[DFT-HSE06] titanium molybdenum carbide (TiMoC₂) (R3̄m), (101̄0) facet, 3.5 Å thick film (remark: doubtful: it includes the strain energy of another functional's geometry): surface formation energy = 2.87 J/m²